SiGe7 (Amm2), sheared by +3.6% between the [100] and [010] axes; PBE; strain-induced change in total energy: 3.219 meV atom⁻¹; σ_shear: 1.260 GPa
zinc-blende GaP (F-43m), +2.4% biaxial strain in the (001) plane; PBE+D3; strain-induced change in total energy: 9.303 meV atom⁻¹; direction-averaged in-plane stress σip (positive for tension): 2.930 GPa
Al3GaInAs5 (R3m), +1.5% biaxial strain in (0001), no Poisson relaxation; PET-MAD-S 1.6 (machine-learned potential); strain-induced change in total energy: 5.111 meV atom⁻¹; direction-averaged in-plane stress σip (positive for tension): 2.224 GPa
SnSi5Ge6 (Pm), sheared by +5.4% between the [010] and [100] axes; r2SCAN; strain-induced change in total energy: 12.19 meV atom⁻¹; σ_shear: 3.212 GPa